Calculated properties

non-crystalline InGaZnO4 with 6.9 surface OH per nm², reaction O-Zr(NMe2)3* + H2O → O-Zr(NMe2)2(OH)* + HNMe2 (co-reactant's ligand exchange; following O-H* + Zr(NMe2)4 → O-Zr(NMe2)3* + HNMe2; the grafted Zr is bonded to one O and one OH of the surface), surface supercell of 1.16 nm²
functional: HSE06-D3(BJ)//r²SCAN+rVV10
remark: r2SCAN+rVV10 missed its lab check on barriers; a higher saddle may lie on the way; a lower path may exist; one patch of a glass that a learned potential made
activation barrier (from the adsorbed state): 0.84 eV
transition-state energy (relative to the separated reactants): -0.23 eV
reverse barrier (from the adsorbed products): 1.07 eV

Si(111), with one H on each top Si atom, etch step (*Si)SiBr3 → *SiBr + SiBr2(g) (SiBr2 leaving), 1.15 nm² cell
functional: ωB97M-V//r²SCAN+rVV10
remark: r2SCAN+rVV10 missed its lab check on barriers
activation barrier: 1.75 eV
reverse barrier (from the adsorbed products): 0.45 eV
overall barrier (largest rise from any state to a later one, desorption included): 1.75 eV

non-crystalline SiO2 with 4.1 surface OH groups per square nanometer, reaction O-H* + Ru(cymene)(chd) → O-Ru(chd)(cymene·H)* (Ru(cymene)(chd) = (1,3-cyclohexadiene)(p-cymene)ruthenium), supercell area of 1.45 nm²
functional: ωB97M-V//r²SCAN+rVV10
remark: r2SCAN+rVV10 missed its lab check on barriers; a lower path may exist; one patch of a glass that a learned potential made; the adsorbed and transition states count from slightly different forms of the surface; the reference surface relaxed to a lower form; the slab has a lower form
activation barrier (from the adsorbed state): 1.94 eV

bare W(110), reaction HBpin → B(pin)* + H* (HBpin = pinacolborane), 1.13 nm² cell
functional: RPBE//r²SCAN+rVV10
remark: r2SCAN+rVV10 missed its lab check on barriers
activation barrier (from the adsorbed state): 0.08 eV
transition-state energy (relative to the separated reactants): -0.31 eV

Si0.5Ge0.5(100)-(2×1), with one H on each dimer atom, reaction Si-H* + Hf(NMe2)4 → Si-Hf(NMe2)3* + HNMe2 (ligand exchange on a hydrogen-ended surface), 1.22 nm² cell
functional: ωB97M-V//r²SCAN+rVV10
remark: not checked against measurements; a lower path may exist; one random arrangement of the alloy
activation barrier (from the adsorbed state): 0.80 eV
transition-state energy (relative to the separated reactants): -0.01 eV
reverse barrier (from the adsorbed products): 0.58 eV
overall barrier (largest rise from any state to a later one, desorption included): 0.80 eV

amorphous MoO3 with 4.1 OH per nm² (a model of molybdenum's native oxide), reaction C3H9Si* + H2O → C3H10OSi + H* at a full inhibitor layer of (dimethylamino)trimethylsilane (bound by SiMe3(NMe2) + H* → SiC3H9* + C2H7N; 2.7 per nm²), 1.46 nm² cell
functional: rev-vdW-DF2//r²SCAN+rVV10
remark: r2SCAN+rVV10 missed its lab check on layers' densities and losses; an approximate top, which may be no true saddle; one patch of a glass that a learned potential made
activation barrier (from the adsorbed state): 1.21 eV
transition-state energy (relative to the separated reactants): 0.88 eV

2×2 adatom structure of clean Ge(111), reaction SiH3CH3(g) → SiH2CH3* + H* (dissociative adsorption; SiH2CH3 goes to the Ge rest atom and H to the Ge adatom) at an adatom and the nearest rest atom (bare Ge and bare Ge), surface supercell of 1.66 nm²
functional: rev-vdW-DF2//r²SCAN+rVV10
remark: r2SCAN+rVV10 missed its lab check on barriers; a lower path may exist
activation barrier (from the adsorbed state): 0.89 eV
transition-state energy (relative to the separated reactants): 0.63 eV
reverse barrier: 1.25 eV
overall barrier (largest rise from any state to a later one): 0.89 eV

amorphous phase of Si2N2O, reaction Si-O + NH3 → Si-NH2 + H-O of one molecule with one Si-O bond, one typical bond, r = 1.61 Å, θ(Si–O–Si) = 163°, nearest neighbors of attacked Si: 1 O and 3 N, of leaving O: 2 Si
functional: r²SCAN+rVV10
remark: barely checked against measurements; a learned potential made the glass; other bonds change too; probably about 0.2 eV too low, to judge by coupled cluster on molecules; the highest of 2 saddles; includes the molecule's move from another atom, where it may react more easily; a higher saddle may lie on the way
activation barrier (from the molecule's lowest state beside the bond): 3.64 eV

clean Si(001)-(2×1) with a subsurface Ga atom under the reaction site, reaction BH3(g) → BH2* + H* (dissociative adsorption) at the two atoms of one dimer (bare Si and bare Si), surface supercell of 2.36 nm²
functional: HSE06-D3(BJ)//r²SCAN+rVV10
remark: r2SCAN+rVV10 missed its lab check on barriers
activation barrier (from the adsorbed state): 0.12 eV
transition-state energy (relative to the separated reactants): -2.04 eV
reverse barrier: 0.01 eV

Re (0001) surface, no adsorbates, etch step CCl4(g) → CCl3 (on 2 Re) + Cl (on 3 Re), where the CCl3 is held only through its Cl, with no bond from its C to the surface (CCl4 breaking its C-Cl bond), cell area 1.05 nm²
functional: RPBE//r²SCAN+rVV10
remark: not checked against measurements
activation barrier (from the adsorbed state): 0.01 eV
transition-state energy (relative to the separated reactants): 0.12 eV
overall barrier (largest rise from any state to a later one): 0.12 eV

hydroxylated m-HfO2(-111) with 2.3 terminal and 2.3 bridging OH groups per nm², reaction O-Hf(C5H5)(NMe2)2* + O3 → O-Hf(C5H5)(NMe2)(NMeCH2-OOOH)* (oxidant's insertion; following O-H* + HfCp(NMe2)3 → O-Hf(C5H5)(NMe2)2* + HNMe2; the grafted Hf is bonded to two O of the surface), surface supercell of 1.31 nm²
functional: r²SCAN+rVV10
remark: not checked against measurements; a barrierless path may exist; a higher saddle may lie on the way; an electron probably moves on adsorption; one determinant describes ozone poorly; the surface has already gained unpaired spins
activation barrier (from the adsorbed state): 1.30 eV

TiO2 (rutile, P4₂/mnm, clean (110) surface), etch step *OH + *OH → *O + H2O(g) (H2O forming from OH and a neighbouring OH; once the site has reacted with 2 HF), cell area 1.15 nm²
functional: ωB97M-V//r²SCAN+rVV10
remark: not checked against measurements; sensitive to the slab's thickness; the initial surface may have a lower form
activation barrier: 1.56 eV
reverse barrier (from the adsorbed products): 0.98 eV